Computed values

hydroxylated α-cristobalite SiO2(101) (single silanols, 4.9 OH/nm²), band of the O-H stretch of hydrogen-bonded OH bonded to Si (one mode per cell) at the reacting site after the step O-HfCl3* + NH3 → O-HfCl2(NH2)* + HCl (earlier: HfCl4 binds at O-H and loses Cl as HCl), 1.6 nm² supercell by r2SCAN+rVV10 (remark: such values missed their lab check in r2SCAN+rVV10; the product may have lower forms; rough for a hydrogen-bonded group) -> anharmonic frequency (Morse estimate) 2789 cm^-1
β-Si3N4(0001) with 6.0 NH2/nm² and 6.0 NH/nm², band of the N-H stretch of hydrogen-bonded NH2 bonded to two Si (the lower in wavenumber of 2 such; one mode per cell) at the reacting site after the step N-H* + MoCl5 → N-MoCl4* + HCl, 1.5 nm² supercell by r2SCAN+rVV10 (remark: such values missed their lab check in r2SCAN+rVV10; the product may have lower forms; rough for a hydrogen-bonded group) -> anharmonic frequency (Morse estimate) 2666 cm^-1
hydroxylated (-111) surface of monoclinic HfO2 with 2.3 terminal OH/nm² and 2.3 bridging OH/nm², band of the O-H stretch of weakly hydrogen-bonded OH bonded to two Hf (one mode per cell) at the reacting site after the step O-H* + HfI4 → O-HfI3* + HI, 1.3 nm² supercell by r2SCAN+rVV10 (remark: such values missed their lab check in r2SCAN+rVV10; the product may have lower forms; rough for a hydrogen-bonded group) -> anharmonic frequency (Morse estimate) 3407 cm^-1